First-principles data

Within ωB97M-V/SMD//B3LYP-D4 with no outer waters, the aqueous equilibrium [Zn(H2O)6]²⁺ + SO3²⁻ ⇌ [Zn(SO3)(H2O)5] + H2O (ligand, in any protonation state: sulfite) (remark: this method missed its lab check; the method's mean absolute error on like measurements is 8.1 log units) is found to have a lg K for complex formation at 25 °C of 15.1 and a standard Gibbs energy of reaction (Δ$_r$G°) at 25 °C of -86.1 kJ/mol.